DFT results

[PBE+U] MnCdTe2(100) surface (#31), 4.6 Å film (remark: not the ground state): highest spin magnetic moment among all atomic sites = 4.571 μB
[DFT-PBE] ScInCu2O4 (#164): formation energy from the elements = -1.76 eV/atom
[PW91] Ni3Fe2, (100) slab, about 7 Å thick ({211} on the underlying cubic axes): D(E) averaged from about 0.2 eV below to about 0.2 eV above EF = 1.034 states/eV per atom, DOS spin polarization near EF = -66.16 %, highest spin magnetic moment among all atomic sites = 2.847 μB
[HSE06@PBE] rhombohedral In2O3(0001) surface, 9.7 Å film: calculated band gap Eg = 2.86 eV [expt.: bulk In2O3 (corundum type, R-3c): band gap = 3.0 eV (approximate)]
[DFT-PBE] rhombohedral Bi (R-3m), (11-20) surface, 9.2 Å film: mean distance to the closest neighbouring atom = 3.067 Å, height difference between the highest and lowest nuclei in the film = 6.708 Å, shortest nearest-neighbor distance = 3.067 Å
[DFT-PBEsol] B2NP(11-20) surface (#160), 8.7 Å film: ionization potential = 4.87 eV
[DFT (LDA)] TiMo3N4 (P63/mmc), neutral Mo-on-Ti antisite, 32-atom cell: D(E) averaged from about 0.4 eV below to about 0.4 eV above EF = 0.454 states/eV per atom
[DFT-PBE] hexagonal La2O3 (P-3m1), neutral O vacancy (6-fold site), 30-atom cell, La-rich (remark: doubtful: it includes the strain energy of another functional's geometry): formation energy = 0.79 eV
[DFT-PBE] In2AlGaO6 (Cm): ρ_calc = 5.731 g/cm3, mean distance to the closest neighbouring atom = 1.942 Å, a-axis lattice constant = 12.72 Å, b-axis lattice constant = 3.223 Å, lattice constant c = 6.077 Å, conventional unit-cell parameter β = 100.9 °
[SevenNet-0+D3(BJ) (machine-learned potential)] RbBe2BO3F2 (R32), neutral B vacancy, 36-atom cell, from the pure elements: formation energy = 10.95 eV
[DFT-PBEsol] CuCoV(010) surface (#44), 10.5 Å film: work function φ = 4.59 eV
[DFT-PBE] Zr2HfCN2(010) surface (#44), 6.9 Å film: specific surface energy = 1.49 J/m^2
[DFT-PBEsol] Sr4Pd8As4BiSbP2 (#107) (remark: doubtful: it includes the strain energy of another functional's geometry): formation energy from the elements = -0.78 eV/atom
[revTPSS] NbMoSSe3 (P3m1), As substituting for Se (site 1 of 3), 1 in 12 (remark: doubtful: it includes the strain energy of another functional's geometry): substitution energy E_sub = 1.53 eV
[WC] zinc-blende AlP (F-43m), (110) surface, 17.5 Å film: calculated Eg^dir = 1.460 eV [expt.: bulk AlP (zincblende, F-43m): smallest direct gap = 3.63 eV (at zone centre, extrapolated to 0 K)]
[PBE0] t-ZrO2: calculated largest Eg near the Fermi energy = 6.536 eV, calculated electronic gap between occupied and empty levels = 6.536 eV [expt.: band gap = 5.8 eV (tetragonal)]